When Fe3B (Pnma) is calculated with HSE06, the magnetic moment per atom is 1.9 Bohr magnetons per atom.
When YMnFeGe2 (I-4m2) (+0.75% biaxial strain in the (001) plane) is calculated with HISS, the magnetic moment per atom is 1.2 Bohr magnetons per atom.
We ran PBE0 on MnGeF4 (C2/c) and found that its magnetic moment per atom is 0.8 Bohr magnetons per atom.
We ran PBEsol on Ca2CuF8 (C2/m) and found that its magnetic moment per atom is 0.1 Bohr magnetons per atom.
We ran r2SCAN on Rb3RhO4 (I4/mmm) (-3% uniaxial strain along [100]) and found that its magnetic moment per atom is 0.2 Bohr magnetons per atom.
When FeCoNi2 (I4/mmm) (-1.2% biaxial strain in the (001) plane) is calculated with optPBE-vdW, the magnetic moment per atom is 1.4 Bohr magnetons per atom.
When BaSc2FeO6 (R-3) is calculated with PBEsol, the magnetic moment per atom is 0.2 Bohr magnetons per atom.
When Mn2GeCl6 (C2/m) (spins up-down-up-down) is calculated with CAM-B3LYP, the magnetic moment per atom is 0.0 Bohr magnetons per atom.
We ran SCAN+rVV10 on Fe3Ni2 (R-3m) and found that its magnetic moment per atom is 2.0 Bohr magnetons per atom. Measurements on Fe0.6Ni0.4 (alloy, Fm-3m) find a saturation moment per atom of 1.82 μB.
When hexagonal MnNiSi (at 1.5 GPa) is calculated with LDA, the magnetic moment per atom is 0.6 Bohr magnetons per atom. In experiments on MnNiSi (Pnma) at ambient pressure, the saturation moment per atom is 0.773 μB (300 K, at 20 kOe).
We ran TPSS on Fe2ZnSi (P4/mmm) (+4.5% uniaxial strain along [001], other dimensions held) and found that its magnetic moment per atom is 0.5 Bohr magnetons per atom.
When Co2B (I4/mcm) (-1% uniaxial strain along [110]) is calculated with PBEsol, the magnetic moment per atom is 0.6 Bohr magnetons per atom. Measurements on unstrained Co2B (Al2Cu type, I4/mcm) find a saturation moment per atom of 0.507 μB (bulk magnetic measurements).